First-principles data

When the point defect Mo(i) in monoclinic hafnium(IV) oxide is calculated with DD-RSH-CAM, the shortest Mo–O bond length, q = -1 is 2.11 angstrom and the shortest Mo–O bond length, q = -2 is 2.15 angstrom. When Mo on Ta's site in Aurivillius-phase SrBi2Ta2O9 (Cmc21) is calculated with HSE06, the shortest Mo–O bond length, q = +1 is 1.76 angstrom, the off-centre displacement of the Mo atom at charge +1 is 0.05 angstrom, the shortest Mo–O bond length, q = 0 is 1.75 angstrom, the off-centre displacement of the Mo atom at charge 0 is 0.02 angstrom, the shortest Mo–O bond length, q = -1 is 1.82 angstrom and the off-centre displacement of the Mo atom at charge -1 is 0.02 angstrom.